Simulation summary

According to r2SCAN+rVV10, a surface N atom (bonded to 2 Si, and to Hf of the adsorbate; 1.5 Å below the adsorbate-free surface's top heavy atom) beside the adsorbed product of the step Hf-N-H* + AlMe3 → Hf-N-AlMe2* + CH4 (earlier: HfCl4 binds at N-H and loses Cl as HCl, then NH3 replaces the grafted group's Cl with NH2, releasing HCl (three times)) on NH₂/NH-terminated β-Si₃N₄(0001) with 6.0 NH₂ nm⁻² and 6.0 NH nm⁻² (coverage 0.67 × 10¹⁴ cm⁻²) (remark: the product may have lower forms) has a bond length N-Si of 1.68 Å and a bond length N-Hf (to the adsorbate) of 2.19 Å.

According to PBEsol at r2SCAN's lattice, the N interstitial in Si-I (q = +1, C2v) has a bond length N-Si (the shortest at the defect, 64-site cell, one k-point) of 1.712 Å.

At the r²SCAN level, N on O's site in HfSiO4 in I41/amd (charge 0, Cs symmetry) shows a bond length N-Si (at the defect) of 1.706 Å and a net spin moment of 1 μB.

At the RPBE level, N on Ge's site next to Si on Ge's site in diamond-cubic Ge in Fd-3m (at the measured lattice, charge +1, C3v symmetry) shows a bond length N-Si (at the defect, 64-site cell, one k-point) of 1.912 Å.